Calculated properties

Formula & Space group & Theory & Cell volume per atom [A^3/atom] \\
\hline
K2MgV3F12 & C2/m & r2SCAN+U & 15.6 \\
Al5Au2Y & Immm, no. 71 & r2SCAN & 18.5 \\
Au3Cu2Pd2 & C2/m, no. 12 & r2SCAN & 15.1 \\
ZnCo5Sc2B2 & P4/mbm, no. 127 & r2SCAN & 11.1 \\
BaLaAgSi3 & Fmmm & r2SCAN & 24.4 \\
PtNbTa3 & P21/m, no. 11 & r2SCAN & 17.4 \\
Ni3Ca2P4 & P-4m2, no. 115 & r2SCAN & 15.3 \\
CuLaCa & Cmcm, no. 63 & r2SCAN & 31.0 \\